Simulation summary

## Ga8TeSe7 [P3m1]
PBE+D3(BJ) results
mean electron effective mass: 0.10 m_e